[DFT-LDA] ordered HgSe₀.₁₂₅Te₀.₈₇₅ [P4̄2m], Bi replacing Te (BiTe) (site 2 of 4), site fraction 1/14 (remark: doubtful: it includes the strain energy of another functional's geometry): substitution energy = 1.0 eV